Simulation summary

| Compound | Space group | System | Theory | Remark | Substitution energy E_sub [eV] |
|---|---|---|---|---|---|
| α-Al2O3 | R-3c | Au-on-Al substitution (Au_{Al}), 1 in 16 | DFT (LDA) | doubtful: it includes the strain energy of another functional's geometry | 10.81 |